Simulation summary

HSE06 run on BaSrZn6In (space group P3m1) (remark: doubtful: the cell and its end members may not have kept one structure) finished: energy of mixing from Sr2Zn6In and Ba2Zn6In in the P-3m1 structure = 4.193 meV/atom